First-principles data

HSE06 predicts that the Mn(Ga)–Beᵢ complex in wurtzite gallium nitride (P6₃mc, no. 186) (lowest-energy structure taken separately for each charge) (remark: not checked against measurements) has a ΔE^f (q = +2, E_F = E_v, hydrostatic, ΔV/V_0 = -1.5%) of 157 meV, a ΔE^f (q = +2, E_F = E_v, hydrostatic, ΔV/V_0 = +1.5%) of -154 meV, a strain-induced shift in formation energy under -2% in-plane biaxial strain on (001), q = +2, E_F = E_VBM of 453 meV, a strain-induced shift in formation energy under +2% in-plane biaxial strain on (001), q = +2, E_F = E_VBM of -191 meV, a formation enthalpy change of the defect in charge state +2 with uniaxial loading along [100] to -1% strain, preferred orientation, Fermi energy at the valence-band edge of 150 meV and a formation enthalpy change of the defect in charge state +2 with uniaxial loading along [100] to +1% strain, preferred orientation, Fermi energy at the valence-band edge of -8 meV.

HSE06 predicts that the Sc(Hf)–Sr(Hf) complex in ordered Hf₀.₅Zr₀.₅O₂ (Pc, no. 7) (chemically ordered alloy, most stable configuration at every charge state) (remark: the pair may not be bound; not checked against measurements) has a ΔE^f (q = -3, E_F = E_v, hydrostatic, ΔV/V_0 = -1.5%) of 342 meV, a ΔE^f (q = -3, E_F = E_v, hydrostatic, ΔV/V_0 = +1.5%) of -323 meV, a strain-induced shift in formation energy under -2% in-plane biaxial strain on (001), q = -3, E_F = E_VBM of 498 meV, a strain-induced shift in formation energy under +2% in-plane biaxial strain on (001), q = -3, E_F = E_VBM of -497 meV, a formation energy relative to the unstrained crystal at -1% strain under [100] uniaxial stress, charge -3, Fermi energy at the valence band edge of 7 meV and a formation energy relative to the unstrained crystal at +1% strain under [100] uniaxial stress, charge -3, Fermi energy at the valence band edge of -13 meV.

HSE06 gives the F(O)–La(Hf) complex in hafnon (hafnium silicate) (lowest-energy structure taken separately for each charge) (remark: not checked against measurements) a formation energy change ΔE_form of the defect in charge state 0 for a -1.5% hydrostatic change in cell volume of 381 meV, a formation energy change ΔE_form of the defect in charge state 0 for a +1.5% hydrostatic change in cell volume of -372 meV, a formation enthalpy change of the defect in charge state 0 with -2% equibiaxial strain in the (001) plane of 672 meV, a formation enthalpy change of the defect in charge state 0 with +2% equibiaxial strain in the (001) plane of -589 meV, a strain-induced shift in formation energy for the lowest-energy defect orientation, uniaxial stress along [100], -1% strain, q = 0 of 141 meV and a strain-induced shift in formation energy for the lowest-energy defect orientation, uniaxial stress along [100], +1% strain, q = 0 of -160 meV.

HSE06 gives the Sr(Hf)–Ta(Hf) complex in ferroelectric orthorhombic hafnium oxide (lowest-energy structure taken separately for each charge) (remark: the supercell may bias an open shell's anisotropy; not checked against measurements) a ΔE^f (q = -2, E_F = E_v, hydrostatic, ΔV/V_0 = -1.5%) of 284 meV, a ΔE^f (q = -2, E_F = E_v, hydrostatic, ΔV/V_0 = +1.5%) of -269 meV, a strain-induced shift in formation energy under -2% in-plane biaxial strain on (001), q = -2, E_F = E_VBM of 392 meV, a strain-induced shift in formation energy under +2% in-plane biaxial strain on (001), q = -2, E_F = E_VBM of -439 meV, a formation energy relative to the unstrained crystal at -1% strain under [100] uniaxial stress, charge -2, Fermi energy at the valence band edge of 16 meV and a formation energy relative to the unstrained crystal at +1% strain under [100] uniaxial stress, charge -2, Fermi energy at the valence band edge of -18 meV.

HSE06 gives Zn on Al's site next to interstitial H in α-Al2O3 (R-3c) (in its lowest form at each charge) (remark: the supercell may bias an open shell's anisotropy; not checked against measurements) a ΔE^f (q = +1, E_F = E_v, hydrostatic, ΔV/V_0 = -1.5%) of 212 meV, a ΔE^f (q = +1, E_F = E_v, hydrostatic, ΔV/V_0 = +1.5%) of -211 meV, a strain-induced shift in formation energy under -2% in-plane biaxial strain on (001), q = +1, E_F = E_VBM of 531 meV, a strain-induced shift in formation energy under +2% in-plane biaxial strain on (001), q = +1, E_F = E_VBM of -346 meV, a formation enthalpy change of the defect in charge state +1 with uniaxial loading along [100] to -1% strain, preferred orientation, Fermi energy at the valence-band edge of 74 meV and a formation enthalpy change of the defect in charge state +1 with uniaxial loading along [100] to +1% strain, preferred orientation, Fermi energy at the valence-band edge of -100 meV.

HSE06 predicts that the Bi(Si)–Te(Si) complex in diamond cubic silicon (Fd3̄m, no. 227) (lowest-energy structure taken separately for each charge) has a ΔE^f (q = +1, E_F = E_v, hydrostatic, ΔV/V_0 = -1.5%) of 243 meV, a ΔE^f (q = +1, E_F = E_v, hydrostatic, ΔV/V_0 = +1.5%) of -239 meV, a formation energy relative to the unstrained crystal at -2% biaxial strain in the (001) plane, most stable orientation, defect charge +1, Fermi energy at the valence band edge of 479 meV, a formation energy relative to the unstrained crystal at +2% biaxial strain in the (001) plane, most stable orientation, defect charge +1, Fermi energy at the valence band edge of -255 meV, a formation enthalpy change of the defect in charge state +1 with uniaxial loading along [110] to -1% strain, preferred orientation, Fermi energy at the valence-band edge of 146 meV and a formation enthalpy change of the defect in charge state +1 with uniaxial loading along [110] to +1% strain, preferred orientation, Fermi energy at the valence-band edge of -78 meV.

HSE06 gives Ga-site vanadium in β-gallium oxide (lowest-energy structure taken separately for each charge) (remark: the supercell may bias an open shell's anisotropy; not checked against measurements) a formation energy change ΔE_form of the defect in charge state 0 for a -1.5% hydrostatic change in cell volume of 26 meV, a formation energy change ΔE_form of the defect in charge state 0 for a +1.5% hydrostatic change in cell volume of -26 meV, a formation enthalpy change of the defect in charge state 0 with -2% equibiaxial strain in the (001) plane of 47 meV, a formation enthalpy change of the defect in charge state 0 with +2% equibiaxial strain in the (001) plane of -53 meV, a strain-induced shift in formation energy for charge state q = 0, uniaxial stress along [100], ε = -1% of 3 meV and a strain-induced shift in formation energy for charge state q = 0, uniaxial stress along [100], ε = +1% of -2 meV.

HSE06 gives Si on Y's site next to interstitial O in cubic Y2O3 (Ia-3) (in its lowest form at each charge) (remark: not checked against measurements) a ΔE^f (q = +1, E_F = E_v, hydrostatic, ΔV/V_0 = -1.5%) of -47 meV, a ΔE^f (q = +1, E_F = E_v, hydrostatic, ΔV/V_0 = +1.5%) of 37 meV, a formation energy relative to the unstrained crystal at -2% biaxial strain in the (001) plane, most stable orientation, defect charge +1, Fermi energy at the valence band edge of -100 meV, a formation energy relative to the unstrained crystal at +2% biaxial strain in the (001) plane, most stable orientation, defect charge +1, Fermi energy at the valence band edge of 53 meV, a formation enthalpy change of the defect in charge state +1 with uniaxial loading along [110] to -1% strain, preferred orientation, Fermi energy at the valence-band edge of -57 meV and a formation enthalpy change of the defect in charge state +1 with uniaxial loading along [110] to +1% strain, preferred orientation, Fermi energy at the valence-band edge of -25 meV.